## Cd2SeS in Pmn21, (100) surface, 8.6 Å film
r2SCAN results
E_vac − E_VBM: 6.13 eV

## AlOCl in No. 59, two-dimensional (2D) nanosheet, thickness 1 layer
HSE06@PBE results
E_vac − E_VBM: 8.89 eV